Calculated properties

- gaseous HfH(NMe2), name: (dimethylamido)hydridohafnium: ωB97X-D3(BJ) zero-point vibrational energy 2.367 eV
- gaseous AlMe2F⁺, doublet, cation of: fluorodimethylaluminium: ωB97X-D3(BJ) zero-point vibrational energy 1.956 eV